| crystal | symmetry | case | method | result |
|---|---|---|---|---|
| orthorhombic NiGe | Pnma | - | DFT-r2SCAN | density of states within about 0.2 eV of the Fermi level 0.257 states/eV per atom |
| Pd | - | (10-10) film, about 14 Å thick, with Rh for the outermost Pd | DFT-PBE | density of states within about 0.2 eV of the Fermi level 2.152 states/eV per atom; spin polarisation near the Fermi level -3.27 % |